First-principles data

| compound | symmetry | theory | E_form [eV per atom] |
|---|---|---|---|
| K2AgSrCl5 | No. 36 | r²SCAN+rVV10 | -2.12 |
| C14H9ClN2 | P21 | r²SCAN+rVV10 | 0.02 |
| BaMn2Sn2 | No. 139 | r2SCAN | -0.44 |
| Zr7Te | No. 225 | r2SCAN | -0.18 |
| Na2Co(HPO3)2 | No. 19 | r²SCAN+U | -1.91 |
| ScTaCo2Bi2 | No. 31 | r2SCAN | -0.22 |
| Li2AgPuBr8 | No. 2 | r²SCAN+U | -1.28 |
| Ba2HfTiO6 | No. 225 | r2SCAN | -3.53 |